{"compound": "amorphous phase of InGaZnO4 (3 K/ps quench)", "system": "O atom (bonded to 2 In and 1 Ga; 2.75 Å from the defect) at interstitial H (charge +1; as a hydroxyl; nearest metals Zn at 2.4 Å, Zn at 2.4 Å, In at 2.5 Å, Ga at 2.6 Å and Ga at 2.9 Å)", "method": "r2SCAN meta-GGA", "remark": "such values missed their lab check; a learned potential made the glass; includes a lasting rearrangement of the glass", "¹⁷O quadrupole coupling constant (C_Q) [MHz]": 4.89, "quadrupole asymmetry parameter η": 0.19}